| Crystal | Functional | Remark | Result |
|---|---|---|---|
| phosphorus ad-atom on a free-standing single sheet of hexagonal BN | r2SCAN+rVV10 | - | favored charge state with the Fermi energy at the gap centre 0.00 e |
| OH on Se's site in free-standing monolayer InSe | r2SCAN+rVV10 | - | favored charge state with the Fermi energy at the gap centre 1 e |
| substrate-free 1L 2H-MoS₂ containing an intralayer Ti interstitial | rev-vdW-DF2 | - | favored charge state with the Fermi energy at the gap centre 0.00 e |
| interstitial Zr inside the layer in free-standing monolayer 1T-ZrS2 | r2SCAN+rVV10 | a further charge may be stable | favored charge state with the Fermi energy at the gap centre 2 e |
| isolated sulfur adatom on an unsupported 2H-WSe₂ monolayer | rev-vdW-DF2 | - | favored charge state with the Fermi energy at the gap centre 0.00 e |
| substitutional defect I_Se in an unsupported 2H-MoSe₂ sheet one monolayer thick | HSE06 | a further charge may be stable; a charge is only barely stable | favored charge state with the Fermi energy at the gap centre 1 e; upper limit of the stable charge-state range 1 e; q_min (stable charge states) -1 e |
| isolated gold adatom on an unsupported 2H-WS₂ monolayer | dielectric-dependent range-separated hybrid r2SCAN | - | favored charge state with the Fermi energy at the gap centre 0.00 e; upper limit of the stable charge-state range 1 e; q_min (stable charge states) -1 e |
| substrate-free 1L 2H-MoTe₂ containing an intralayer Ni interstitial | dielectric-dependent range-separated hybrid r2SCAN | - | favored charge state with the Fermi energy at the gap centre 0.00 e; upper limit of the stable charge-state range 1 e; q_min (stable charge states) -1 e |
| substrate-free 1L 2H-WTe₂ containing an intralayer W interstitial | dielectric-dependent range-separated hybrid r2SCAN | - | favored charge state with the Fermi energy at the gap centre 0.00 e; upper limit of the stable charge-state range 1 e; q_min (stable charge states) -1 e |
| OH on Se's site in free-standing monolayer PdSe2 (pentagonal) | r2SCAN+rVV10 | - | favored charge state with the Fermi energy at the gap centre 0.00 e |
| Ir substituting for Pt in free-standing monolayer 1T-PtSe₂ | rev-vdW-DF2 | - | favored charge state with the Fermi energy at the gap centre -1 e |
| Al substituting for Sn in free-standing monolayer 1T-SnS₂ | r2SCAN+rVV10 | - | favored charge state with the Fermi energy at the gap centre -1 e |
| free-standing WSi₂N₄ monolayer with an W adatom | rev-vdW-DF2 | - | favored charge state with the Fermi energy at the gap centre 0.00 e |
| single K adatom on a freestanding 1T-PtS₂ monolayer | r2SCAN+rVV10 | - | favored charge state with the Fermi energy at the gap centre 1 e |
| Se substituting for Zr in free-standing monolayer 1T-ZrSe₂ | r2SCAN+rVV10 | - | favored charge state with the Fermi energy at the gap centre 0.00 e |